- indium aluminum nitride In5Al2N7 (C2), -1.6% biaxial strain in the (001) plane: GGA-PBEsol theoretical band gap 0.57 eV
- Mo3S6Se2W (Cm), +4.5% biaxial strain in the (100) plane: HSE06@PBE theoretical band gap 0.66 eV